tetragonal Ga$_3$B$_2$Sb$_5$ [I$\bar{4}$m2, #119]; r²SCAN; volume 24.2 Å3/atom
monoclinic Ti$_2$NbSnS$_8$ [P2/m, #10]; r2SCAN+D3(BJ); E$_f$ -1.22 eV per atom
trigonal Fe$_2$Co$_3$Ga [P$\bar{3}$m1, #164], +3% biaxial strain in the (0001) plane; r²SCAN; total magnetic moment per atom 1.67 Bohr magnetons per atom
monoclinic RnF$_3$ [P2$_1$/c, #14], on the lattice of XeF3; r2SCAN+D3(BJ); CBM effective mass 1.38 m0
cubic TiIrCoCu [F$\bar{4}$3m, #216]; GGA-PBEsol; total magnetic moment per atom 0.13 Bohr magnetons per atom
tetragonal NaBeBi [P4/nmm, #129]; GGA-PBEsol; E$_f$ 0.00 eV per atom
hexagonal ScIrNiGa [P6$_3$mc, #186]; GGA-PBEsol; mean density of states in a window of roughly ±0.2 eV centred on E$_F$ 0.585 states/eV per atom
In5BiSe4 [Immm]; GGA-PBEsol; wavenumber of the lowest-lying optical phonon at the Brillouin zone centre (negative if imaginary) 21.92 cm^-1
trigonal Hf$_2$N$_2$Se [P$\bar{3}$m1, #164]; SevenNet-0+D3(BJ) (machine-learned potential); volume 14.7 Å3/atom
cubic NiCu [Pm$\bar{3}$m, #221]; mBEEF; E$_f$ 0.12 eV per atom
cubic MnZnGa$_4$O$_8$ [F$\bar{4}$3m, #216], +2% biaxial strain in the (111) plane; MACE-MPA-0 (machine-learned potential); strain energy E$_s$ 8.168 meV/atom; mean in-plane stress σ$_∥$ (positive = tensile) 5.776 GPa
trigonal LiInPb$_2$O$_6$ [P$\bar{3}$1m, #162]; MACE-MPA-0 (machine-learned potential); elastic stiffness coefficient c$_{44}$ 42.99 GPa; ν (Hill average) 0.306; polycrystalline longitudinal elastic wave velocity v$_l$ 4.906 km s⁻¹; speed of sound (shear waves, polycrystal) 2.595 km s⁻¹; Debye temperature from elastic constants 362.5 K
trigonal Sr$_3$Fe$_3$Si$_2$NbO$_{14}$ [P321, #150], spins 120° order; GGA-PBEsol; ΔE vs. the FM-start solution -72.32 meV per Fe atom
tetragonal Ti$_2$NbSn [P4$_2$/mmc, #131]; GGA-PBEsol; E$_f$ -0.30 eV per atom
tetragonal ordered W$_{0.75}$Mo$_{0.25}$O$_3$ [I4mm, #107], +1% biaxial strain in the (110) plane; GGA-PBEsol (remark: doubtful); hole eff. mass (directional harmonic avg.) 1.643 m0
orthorhombic K$_8$AgAuBr$_6$ [Immm, #71]; GGA-PBEsol; volume 35.8 Å3/atom